Calculated properties

r2SCAN+rVV10 predicts that pseudomorphic Nb on 1L-WSe2 has a minimum principal in-plane strain of the film relative to its bulk bcc (110) plane (tension positive) of 0.2 %, a maximum in-plane principal strain of the pseudomorphic layer relative to its own bcc (110) (positive if stretched) of 22.7 % and a biaxial misfit strain relative to fcc (111) at equal atomic volume (tensile positive) of 12.4 %. r2SCAN+rVV10 predicts that pseudomorphic W on TiN(111) with a full monolayer of O on the next N sites has a minimum principal in-plane strain of the film relative to its bulk bcc (110) plane (tension positive) of -5.5 %, a maximum in-plane principal strain of the pseudomorphic layer relative to its own bcc (110) (positive if stretched) of 15.7 % and a biaxial misfit strain relative to fcc (111) at equal atomic volume (tensile positive) of 6.0 %. r2SCAN+rVV10 predicts that a pseudomorphic Zn film on Mo(110) has a lower principal misfit strain (positive if stretched) (against its own hcp (0001)) of -1.1 %, a higher principal misfit strain (positive if stretched) (against its own hcp (0001)) of 21.2 % and a biaxial misfit strain relative to bcc (110) at equal atomic volume (tensile positive) of 3.0 %.